| Crystal | Symmetry | System | Functional | Remark | Migration volume (positive if pressure raises the barrier) [Å^3] | Strain derivative of the migration barrier for biaxial strain in the (001) plane (tensile positive) [meV/%] | (∂Em/∂ε)_min over orientations, uniaxial stress along [100], tension positive [meV/%] | Largest (most positive) strain coefficient of the migration energy among orientations, under uniaxial tension along [100] [meV/%] |
|---|---|---|---|---|---|---|---|---|
| alpha-quartz SiO2 | P3221 | N migration by the vacancy mechanism, path: the lowest for long-range travel along one line, on O's site, paired with a vacancy of O, charge -1 | r2SCAN | a rival form or path lies close; not checked against measurements | -7.2 | 87 | -16 | 127 |